Calculated properties

amorphous Ga-Zn mixed oxide with a molar Ga-to-Zn ratio of 1:1, Zn atom (bonded to 4 O at 1.92 to 2.22 Å) (the lower in coupling of 2 such), defect-free, melt-quenched sample 5 | r2SCAN with semicore states (remark: such values missed their lab check; a learned potential made the glass) | ⁶⁷Zn quadrupole coupling C_Q (eQV_zz/h): 28.8 MHz
gaseous Ni(MeCp)2, name: bis(methylcyclopentadienyl)nickel | binary-encounter-Bethe (BEB) theory on G0W0 levels//ωB97X-D3(BJ) (remark: not checked against measurements) | Maxwellian-averaged ionization rate coefficient at an electron temperature of 2 eV: 1.7e-15 m³/s | Maxwellian-averaged ionization rate coefficient at an electron temperature of 3 eV: 9.8e-15 m³/s | Maxwellian-averaged ionization rate coefficient at an electron temperature of 5 eV: 5.2e-14 m³/s | Maxwellian-averaged ionization rate coefficient at an electron temperature of 10 eV: 2.5e-13 m³/s
O interstitial in amorphous In-Zn-O (In:Zn = 2:1), E_F at the CBM, referenced to ½O₂ | HISS (remark: a learned potential made the glass; not checked against measurements, and a related check on crystals missed) | σ(E_f) over sites, q = -2: 0.32 eV
solid Fe(C14H15)(C5Me5) (C14H15 has SMILES Cc1c2c(c(C)[c-]3cccc13)CCC2), crystalline molecular solid, P1̄ symmetry, primitive-cell Z = 2 | rev-vdW-DF2 (remark: this method missed its lab check on differences between like compounds; melting and decomposition are ignored; this method overstates metal-organics' vapor pressures, on average over tenfold; this functional's sublimation energies depend on the pseudopotentials) | decimal logarithm of the saturated vapour pressure in Pa at 25 °C: -5.8 | decimal logarithm of the saturated vapour pressure in Pa at 125 °C: 0.1 | decimal logarithm of the saturated vapour pressure in Pa at 175 °C: 2.0 | decimal logarithm of the saturated vapour pressure in Pa at 225 °C: 3.5 | T_sub at a vapor pressure of 1 Torr: 453 K
the aqueous oxidation of the Si-H bond of Si(SiH3)F2-H (a cluster model of silicon) by H2SO5, 3 further explicit waters, etchant at 1 mol/L, its parts already together, multistep oxidation | ωB97M-V/SMD//B3LYP-D4 (remark: this method missed its lab check) | free energy of the pre-reaction complex with respect to the isolated reactants at 25 °C: 19.5 kJ/mol | ΔG(separated reactants → intermediate adduct) at 25 °C: 57.7 kJ/mol | G(TS2) − G(separated reactants) for H–O bond making, Si–H and O–O bond breaking and H transfer at 25 °C: 97.1 kJ/mol | ΔG_PC relative to isolated reactants (T = 25 °C): -443.3 kJ/mol
4H-silicon carbide, defect pair of a Sc atom occupying a Si lattice site and a P atom occupying a Si lattice site, 4H polytype, charge +1, spin 1/2, on the quasi-cubic site of Si and the quasi-cubic site of Si, about C1 symmetry, nucleus: Si with 4 C at 1.86 to 1.90 Å, 1.88 Å from the atom with the most spin | DD-PBE0 on HSE06 geometries (remark: the isotropic part lacks core polarization) | ²⁹Si isotropic hf coupling (A_xx + A_yy + A_zz)/3: 23.3 MHz | axial component b of the ²⁹Si hyperfine tensor (A∥ = a + 2b): -0.50 MHz
α-cristobalite SiO2(101) with 4.9 single silanols per nm², reaction O-Si(OEt)3* + O → O-Si(OEt)2(OCHMe)* + OH (hydrogen abstraction by a radical; following O-H* + Si(OEt)4 → O-Si(OEt)3* + EtOH; the grafted Si is bonded to one O of the surface), 1.63 nm² cell | r2SCAN+rVV10 | outward dipole of the supercell after the reaction and removal of any gaseous by-product, minus that of the pre-reaction surface: -0.07 e Å
β-gallia (space group C2/m), defect pair of the Li interstitial and a Li atom occupying a Ga lattice site, charge 0, spin 1/2, on the Ga site with 4 O at a mean 1.84 Å, about C1 symmetry, nucleus: Ga with 6 O at 1.93 to 2.06 Å, 2.0 Å from the atom with the most spin | r2SCAN on HSE06 geometries (remark: a lower, rearranged state exists) | ⁶⁹Ga quadrupole coupling constant: 11.4 MHz | spin density integrated over the atom's Voronoi cell: -0.007 electrons
bare (110)-oriented copper surface, ordered monolayer of the amine C8H19N (R-NH2 → RNH2*, R = octyl) | optB88-vdW on rev-vdW-DF2 geometries (remark: not checked against measurements; a thicker slab binds a little more weakly; a small difference, which magnifies errors) | differential reaction energy per molecule from 3.72 to 4.46 molecules/nm² (negative = favorable): -1.2 eV | differential reaction energy per molecule from 4.46 to 5.58 molecules/nm² (negative = favorable): -1.4 eV
net reaction Ni(CH₂CHCH₂)₂(gas) + 12 N₂O(gas) → Ni(solid) + 6 CO₂(gas) + 5 H₂(gas) + 12 N₂(gas) | ωB97M(2) with measured sublimation enthalpies (remark: the same calculation in ωB97M-V missed its lab check) | ΔH_rxn(298 K): -35.52 eV
amorphous Ga-Zn oxide (Ga:Zn = 5:1), Ga atom (bonded to 4 O; 3.72 Å from the defect) at interstitial H (charge +1; as a hydroxyl; nearest metals Ga at 2.4 Å, Ga at 2.5 Å, Ga at 2.5 Å, Zn at 3.0 Å and Ga at 3.1 Å) | DFT-r2SCAN (remark: not checked against measurements; a learned potential made the glass; without the cell's charged background, about 0.2 eV higher per unit of positive charge; with the core hole its sign may differ) | initial-state Ga 1s core-level binding energy shift relative to the Ga average in the defect-free film: 0.17 eV | defect-induced initial-state shift in the Ga 1s binding energy of the same atom: 0.07 eV
bare (110)-oriented tungsten surface, surface W atom (bonded to 10 W, and to Ti of the adsorbate; level with the adsorbate-free surface's top heavy atom) beside the adsorbed product of the step TiCl4 → TiCl3* + Cl*, surface coverage 0.88 nm⁻² | r2SCAN+rVV10 (remark: the product may have lower forms) | d_min(W–W): 2.67 Å | maximum W–W bond length: 3.24 Å | tungsten–titanium bond distance to the adsorbate: 2.64 Å